## Sr3Te2Br2 (I213)
HSE06 results
computed Eg^dir: 3.51 eV

## Ba₂AcSF₅ (102) surface (P4/nmm)
r²SCAN results
E_surf: 0.51 J m⁻²

## Zr₃WC₄ (P6₃/mmc)
r²SCAN results
decomposition energy (negative if stable): 24 meV/atom

## KZr4N5 (R-3m)
r²SCAN+rVV10 results
magnetic moment: 0.00 μB/atom

## RhTa₇Nb₇ReO₄₀ (001) surface (P1)
r²SCAN results
E_surf: 0.70 J m⁻²

## Mg₃In₂Sn₃As₈ (P-42m)
r²SCAN+rVV10 results
magnetic moment: 0.00 μB/atom

## BaAu₃Ga₄ (111) surface (P4/mmm)
r²SCAN results
E_surf: 0.72 J m⁻²

## Ba21OSe6S8F12 (P-31m)
r²SCAN results
magnetic moment: 0.00 μB/atom

## YSn2Ge (Cmcm), (041) surface
the study of adsorption in HSE06+D4 (starting from r²SCAN's structures) results
ΔE_ads of O (HSE06-D4): -0.98 eV

## Sr₃SbBr₃ (I4₁32)
r²SCAN+rVV10 results
ΔEf: -2.01 eV per atom

## Hf₄O₅ (130) surface (I4/m)
r²SCAN results
remark: perhaps lowered by a distortion
E_surf: 0.48 J m⁻²

## ZnBe4Se5 (P21)
r²SCAN+rVV10, without spin-orbit coupling, at 300 K results
DOS effective mass of electrons mde: 1.88 m_e
hole density-of-states effective mass: 1.34 m_e

## BaMg2Pd (Cmcm), (041) surface
r²SCAN results
vacuum work function: 2.81 eV

## Th3Ir4Si4 (Immm)
r²SCAN results
ΔEf: -1.16 eV per atom

## Cd(OH)F (P2₁2₁2₁)
r²SCAN+rVV10 results
ρ_calc: 5.45 g/cc
decomposition energy (negative if stable): -33 meV/atom
E_coh: 3.58 eV per atom

## Ba₅SrMg₂Si₄O₁₆ (C2/m)
r²SCAN results
magnetic moment: 0.00 μB/atom

## MgZnBe₂Te₄ (Pc)
r²SCAN with spin-orbit coupling results
r²SCAN spin-splitting energy ΔE at the VBM: 0.000 meV
VBM k-linear spin-splitting strength (r2SCAN+SOC): 0.02 eV Å
r2SCAN Rashba fraction of the VBM spin texture: 0.00 %
CB-edge spin splitting Δc from r2SCAN: 4 meV
valley splitting at the valence band maximum (r2SCAN): 0.000 meV

## Zr₂ON₂ (Fddd), NSP calculation
r²SCAN results
ΔEf: -2.23 eV per atom

## Zr7Nb6N15 (C2/m)
r²SCAN results
shear modulus μ: 134 GPa
elastic modulus (E): 336 GPa

## VSb2 (I4/mcm)
r²SCAN results
maximum magnetic moment on an individual atom: 2.14 Bohr magnetons
magnetisation μ0M: 0.00 T
absolute DOS spin polarization at EF: 0.00 %
ferromagnetic stabilization energy relative to the lowest competing magnetic order: -68 meV per magnetic atom

## NiMoN2 (P-6m2)
r²SCAN results
ΔEf: -0.15 eV per atom

## La₂CuGa₃ (P-6m2)
r²SCAN results
ΔEf: -0.64 eV per atom

## Sn₅O₆ (C2/c)
HSE06 results
computed Eg^dir: 2.24 eV

## Ti4Hg2SiC2 (P63/mmc)
r²SCAN results
ρ_calc: 8.13 g/cc
decomposition energy (negative if stable): 40 meV/atom
E_coh: 5.08 eV per atom
density of states at the Fermi level: 0.34 per eV per atom

## GaAlSe3 (Pnma)
r²SCAN+rVV10 results
ΔEf: -0.84 eV per atom

## BaPtAs (P-6m2)
r²SCAN results
volume per atom: 26.1 A^3/atom

## Tl3AsS3 (R3m)
derived from a search for surface states (r²SCAN+rVV10) results
semi-local surface gap normalised to the bulk value, Eg,surf/Eg,bulk: 100 %

## HgRhO₂ (R-3m)
PBEsol results
shear modulus μ: 29 GPa
elastic modulus (E): 78 GPa

## GeTa2O6 (C2/c)
r²SCAN results
volume per atom: 12.6 A^3/atom

## BaRh2Se4 (P21/m)
the study of doping limits (r²SCAN, against HSE06's band edges) results
p-type doping limit above the VBM: -0.19 eV
n-type dopability limit below the conduction-band minimum (CBM): 0.68 eV

## Hf₂GeSb (P6₃/mmc)
r²SCAN results
ρ_calc: 10.41 g/cc
decomposition energy (negative if stable): -28 meV/atom
E_coh: 5.49 eV per atom
density of states at the Fermi level: 0.52 per eV per atom

## Ti₄Fe₃Cd₂ (I4/mmm)
r²SCAN results
ΔEf: -0.14 eV per atom